gas-phase dissociation AlH(vinyl) → Al(vinyl) + H / CCSD(T)//ωB97X-D3(BJ) (remark: not checked against measurements) / bond dissociation energy at 0 K: 1.93 eV
the gas-phase dissociation MgH → Mg + H / PBE0-D3(BJ)//ωB97X-D3(BJ) (remark: not checked against measurements) / bond dissociation energy at 0 K: 1.31 eV
the gas-phase dissociation AlMe3(NHMe2) → AlMe2(NHMe2) + CH3 / r²SCAN-D4//ωB97X-D3(BJ) (remark: not checked against measurements) / bond dissociation energy at 0 K: 3.38 eV
the gas-phase dissociation MoCl4(PMe3) → MoCl4 + PMe3 / PBE0-D3(BJ)//ωB97X-D3(BJ) (remark: not checked against measurements) / bond dissociation energy at 0 K: 1.53 eV
gas-phase dissociation TiCl3(NHMe) → TiCl3 + NHMe / PBE0-D3(BJ)//ωB97X-D3(BJ) (remark: not checked against measurements) / bond dissociation energy at 0 K: 3.14 eV
the gas-phase dissociation Ga(OMe)3 → Ga(OMe)2 + OCH3 / ωB97M-V//ωB97X-D3(BJ) (remark: not checked against measurements) / bond dissociation energy at 0 K: 3.64 eV
the gas-phase dissociation RhCp(N2) → RhCp + N2 / PBE0-D3(BJ)//ωB97X-D3(BJ) (remark: not checked against measurements; a ground state's spin is unsure) / bond dissociation energy at 0 K: 0.92 eV
the gas-phase dissociation BH(AsH3) → BH + AsH3 / PBE0-D3(BJ)//ωB97X-D3(BJ) (remark: not checked against measurements; a ground state's spin is unsure; a species has a lower, rearranged form; the neutral has a lower form) / bond dissociation energy at 0 K: 0.84 eV
the gas-phase dissociation AlBr3(CO) → AlBr2(CO) + Br / PBE0-D3(BJ)//ωB97X-D3(BJ) (remark: not checked against measurements) / bond dissociation energy at 0 K: 4.11 eV
gas-phase dissociation SiHMeCl2 → SiHCl2 + CH3 / PBE0-D3(BJ)//ωB97X-D3(BJ) (remark: not checked against measurements) / bond dissociation energy at 0 K: 3.81 eV
the gas-phase dissociation Ge(NH2)3 → Ge(NH2)2 + NH2 / CCSD(T)//ωB97X-D3(BJ) (remark: not checked against measurements) / bond dissociation energy at 0 K: 1.44 eV
reaction TiCl<sub>4</sub>(PH<sub>3</sub>)(g) → TiCl<sub>4</sub>(g) + PH<sub>3</sub>(g) / r²SCAN-D4//ωB97X-D3(BJ) (remark: not checked against measurements) / bond dissociation energy at 0 K: 0.16 eV
reaction Ir(CO)<sub>3</sub>(NO)(g) → Ir(CO)<sub>2</sub>(NO)(g) + CO(g) / r²SCAN-D4//ωB97X-D3(BJ) (remark: not checked against measurements) / bond dissociation energy at 0 K: 1.60 eV
gas-phase dissociation Zn(OSiMe3) → Zn + OSiMe3 / PBE0-D3(BJ)//ωB97X-D3(BJ) (remark: not checked against measurements) / bond dissociation energy at 0 K: 1.94 eV
gas-phase dissociation Ta(NtBu)(NMe2)3 → Ta(NtBu)(NMe2)2 + NMe2 / r²SCAN-D4//ωB97X-D3(BJ) (remark: not checked against measurements) / bond dissociation energy at 0 K: 3.75 eV
gas-phase dissociation Si(NH2)(NMe2)2 → Si(NMe2)2 + NH2 / B2GP-PLYP-D3(BJ)//ωB97X-D3(BJ) (remark: not checked against measurements) / bond dissociation energy at 0 K: 2.49 eV
the gas-phase dissociation Mg(vinyl)Cl → Mg(vinyl) + Cl / CCSD(T)//ωB97X-D3(BJ) (remark: not checked against measurements) / bond dissociation energy at 0 K: 4.90 eV
gas-phase dissociation GaMe3(C2H4) → GaMe3 + C2H4 / CCSD(T)//ωB97X-D3(BJ) (remark: not checked against measurements) / bond dissociation energy at 0 K: 0.22 eV
the gas-phase dissociation SiH3Cl → SiH2Cl + H / B2GP-PLYP-D3(BJ)//ωB97X-D3(BJ) (remark: not checked against measurements) / bond dissociation energy at 0 K: 3.81 eV
gas-phase dissociation HNEtMe → C2H5 + NHMe, parent molecule: ethylmethylamine / CCSD(T)//ωB97X-D3(BJ) (remark: not checked against measurements) / bond dissociation energy at 0 K: 3.46 eV
O atom loss from gaseous MoO<sub>2</sub>(OH)<sub>2</sub> to form MoO(OH)<sub>2</sub> / B2GP-PLYP-D3(BJ)//ωB97X-D3(BJ) (remark: not checked against measurements; a ground state's spin is unsure) / bond dissociation energy at 0 K: 6.82 eV
gas-phase dissociation TaO(OMe)3 → TaO(OMe)2 + OCH3 / r²SCAN-D4//ωB97X-D3(BJ) (remark: not checked against measurements) / bond dissociation energy at 0 K: 4.81 eV
Cl atom loss from gaseous GeCl<sub>4</sub> to form GeCl<sub>3</sub> / ωB97M-V//ωB97X-D3(BJ) (remark: not checked against measurements) / bond dissociation energy at 0 K: 3.77 eV
the gas-phase dissociation SnMe2(vinyl) → SnMe2 + C2H3 / B2GP-PLYP-D3(BJ)//ωB97X-D3(BJ) (remark: not checked against measurements) / bond dissociation energy at 0 K: 2.00 eV
gas-phase dissociation MoO2(OMe) → MoO2 + OCH3 / B2GP-PLYP-D3(BJ)//ωB97X-D3(BJ) (remark: not checked against measurements) / bond dissociation energy at 0 K: 4.54 eV
the gas-phase dissociation c-C4HF7 → c-C4F7 + H, parent molecule: heptafluorocyclobutane / B2GP-PLYP-D3(BJ)//ωB97X-D3(BJ) (remark: not checked against measurements) / bond dissociation energy at 0 K: 4.15 eV
gas-phase dissociation AlH3(NEtMe2) → AlH3 + NEtMe2 / CCSD(T)//ωB97X-D3(BJ) (remark: not checked against measurements) / bond dissociation energy at 0 K: 1.38 eV
gas-phase dissociation Sb(OEt) → Sb + OEt / CCSD(T)//ωB97X-D3(BJ) (remark: not checked against measurements; a structure keeps a stray imaginary mode) / bond dissociation energy at 0 K: 2.45 eV
Br atom loss from gaseous MoOBr to form MoO / B2GP-PLYP-D3(BJ)//ωB97X-D3(BJ) (remark: not checked against measurements) / bond dissociation energy at 0 K: 4.21 eV
gas-phase dissociation Me2S2 → SMe + SMe, parent molecule: dimethyl disulfide / CCSD(T)//ωB97X-D3(BJ) (remark: not checked against measurements) / bond dissociation energy at 0 K: 2.69 eV
the gas-phase dissociation ZnCl2(C2H4) → ZnCl2 + C2H4 / CCSD(T)//ωB97X-D3(BJ) (remark: not checked against measurements) / bond dissociation energy at 0 K: 0.36 eV
bond breaking in a free GaI molecule to give neutral Ga and I atoms / PBE0-D3(BJ)//ωB97X-D3(BJ) (remark: not checked against measurements) / bond dissociation energy at 0 K: 3.49 eV